DFT results

formula	symmetry	system	method	density of states within about 0.4 eV of the Fermi energy [states/eV per atom]
La7In	Fm-3m	neutral In-on-La antisite (next to 2 In and 10 La), 32-atom cell	r²SCAN	1.360